Computed values

orthorhombic AgCu5Sn2 (Pmm2), Sb substituting for Sn (site 2 of 2), 25% Sb-doped | LDA | near-Fermi-level density of states (DOS, window half-width ≈ 0.4 eV) 0.249 states/eV per atom
monoclinic Sc5ZrP6 (C2/m), neutral Zr-on-Sc antisite (site 2 of 3), 36-atom simulation cell | LDA | near-Fermi-level density of states (DOS, window half-width ≈ 0.4 eV) 0.250 states/eV per atom
Mn2Zn5 (C2/c) | r²SCAN (remark: not the ground state) | near-Fermi-level density of states (DOS, window half-width ≈ 0.4 eV) 0.425 states/eV per atom | spin polarization P close to the Fermi level -37.81 % | max. atomic spin moment ms 3.884 μ_B
TiTa5W6 (C2/m) | PBEsol | near-Fermi-level density of states (DOS, window half-width ≈ 0.4 eV) 0.878 states/eV per atom
tetragonal La2Rh3AlSi4 (P-4m2) | WC | near-Fermi-level density of states (DOS, window half-width ≈ 0.4 eV) 0.576 states/eV per atom
trigonal LaIr2O6 (P-31m), neutral O monovacancy, 27-atom simulation cell | PBEsol | near-Fermi-level density of states (DOS, window half-width ≈ 0.4 eV) 0.729 states/eV per atom | spin polarization P close to the Fermi level -6.19 % | M_tot per cell 4.33 μ_B | max. atomic spin moment ms 0.444 μ_B
LaYb3S6 (P21/m) | HSE03 | near-Fermi-level density of states (DOS, window half-width ≈ 0.4 eV) 0.882 states/eV per atom
trigonal Mg4Au2Ag3 (P-3m1) | vdW-DF-cx | near-Fermi-level density of states (DOS, window half-width ≈ 0.4 eV) 0.266 states/eV per atom
tetragonal Mg2YSnN (P4/mmm), neutral Mg-on-Y antisite, 30-atom simulation cell | r2SCAN+SOC | near-Fermi-level density of states (DOS, window half-width ≈ 0.4 eV) 0.124 states/eV per atom
Nb3WAl2C2 (P3m1), neutral N interstitial, 32-atom cell | r2SCAN+rVV10 | near-Fermi-level density of states (DOS, window half-width ≈ 0.4 eV) 0.361 states/eV per atom
orthorhombic TiCu2Ag6 (Immm) | HSE06 (remark: doubtful: the run may have ended in a false, metastable or unconverged electronic or spin state) | near-Fermi-level density of states (DOS, window half-width ≈ 0.4 eV) 0.318 states/eV per atom | spin polarization P close to the Fermi level 10.19 % | max. atomic spin moment ms 1.549 μ_B
tetragonal BaMn2PAs (I4mm), Ga substituting for Mn, 1-in-10 replacement | PBEsol (remark: doubtful: it relaxed to a cell whose proportions differ from the given one's by over 8%) | near-Fermi-level density of states (DOS, window half-width ≈ 0.4 eV) 0.723 states/eV per atom | spin polarization P close to the Fermi level -14.30 % | M_tot per cell 14.58 μ_B | max. atomic spin moment ms 2.011 μ_B
monoclinic PtSeTe (C2/m), neutral Pt monovacancy (next to 3 Se and 3 Te), 36-atom simulation cell | HSE06+D3(BJ) | near-Fermi-level density of states (DOS, window half-width ≈ 0.4 eV) 0.216 states/eV per atom
Hf5Al11 (P4mm) | PBEsol | near-Fermi-level density of states (DOS, window half-width ≈ 0.4 eV) 0.382 states/eV per atom
tetragonal Ca2Ru3CoB4 (P-4m2) | optB88-vdW | near-Fermi-level density of states (DOS, window half-width ≈ 0.4 eV) 0.455 states/eV per atom
CaPtPdAl2 (P4/nmm) | HSE06 | near-Fermi-level density of states (DOS, window half-width ≈ 0.4 eV) 0.396 states/eV per atom
hexagonal YRuP (P-62m), Co substituting for Ru, 1-in-9 replacement | HSE06 | near-Fermi-level density of states (DOS, window half-width ≈ 0.4 eV) 0.223 states/eV per atom
tetragonal PdZn8 (I4/mmm), Ag substituting for Zn (next to 2 Pd and 10 Zn), 1-in-24 replacement | TM | near-Fermi-level density of states (DOS, window half-width ≈ 0.4 eV) 0.241 states/eV per atom
HfZrSn (P4/nmm), Pb substituting for Sn, 1 in 8 | HSE06 | near-Fermi-level density of states (DOS, window half-width ≈ 0.4 eV) 0.582 states/eV per atom
La6GeAs3S2 (P-1), P substituting for As (site 2 of 2), 1 in 9 | LDA | near-Fermi-level density of states (DOS, window half-width ≈ 0.4 eV) 0.281 states/eV per atom
tetragonal La2Ni4AlP3 (P-4m2) | r2SCAN+SOC | near-Fermi-level density of states (DOS, window half-width ≈ 0.4 eV) 0.542 states/eV per atom
Rh2PtSn (P4/mmm), neutral Pt vacancy, 32-atom cell | r²SCAN | near-Fermi-level density of states (DOS, window half-width ≈ 0.4 eV) 0.817 states/eV per atom
hexagonal Ti4CuGaN2 (P-6m2), Co substituting for Cu, 1-in-4 replacement | PBEsol | near-Fermi-level density of states (DOS, window half-width ≈ 0.4 eV) 0.595 states/eV per atom
fcc silver, substitutional In atom, 1-in-27 replacement | SOGGA (remark: doubtful) | near-Fermi-level density of states (DOS, window half-width ≈ 0.4 eV) 0.307 states/eV per atom
cubic IrRhZnAl (F-43m), Ag substituting for Rh, 1-in-8 replacement | HSE06 | near-Fermi-level density of states (DOS, window half-width ≈ 0.4 eV) 0.207 states/eV per atom
tetragonal Pt2Ag (I4_1/amd) | HSE06 (remark: doubtful) | near-Fermi-level density of states (DOS, window half-width ≈ 0.4 eV) 0.260 states/eV per atom
tetragonal YPd5Al (P4/mmm) | r2SCAN+rVV10 | near-Fermi-level density of states (DOS, window half-width ≈ 0.4 eV) 0.347 states/eV per atom
rhombohedral MgCrO3 (R-3), Bi substituting for Cr, 1-in-8 replacement | PBEsol | near-Fermi-level density of states (DOS, window half-width ≈ 0.4 eV) 0.444 states/eV per atom | spin polarization P close to the Fermi level 96.95 % | M_tot per cell 15 μ_B | max. atomic spin moment ms 1.851 μ_B
AlB2-type manganese diboride (P6/mmm), Pd substituting for Mn, 1-in-8 replacement | HSE06 (remark: not the ground state) | near-Fermi-level density of states (DOS, window half-width ≈ 0.4 eV) 0.314 states/eV per atom | spin polarization P close to the Fermi level 37.57 % | M_tot per cell 25.63 μ_B | max. atomic spin moment ms 3.829 μ_B
VW2CN2 (P-6m2), Mo substituting for W, 1 in 8 | r²SCAN | near-Fermi-level density of states (DOS, window half-width ≈ 0.4 eV) 0.353 states/eV per atom
orthorhombic Cu3Au3In2 (Pmmm) | r²SCAN | near-Fermi-level density of states (DOS, window half-width ≈ 0.4 eV) 0.288 states/eV per atom
hexagonal Ba4SrGaAl5 (P-6m2), Zn substituting for Ga, 1-in-4 replacement | HSE03 | near-Fermi-level density of states (DOS, window half-width ≈ 0.4 eV) 0.583 states/eV per atom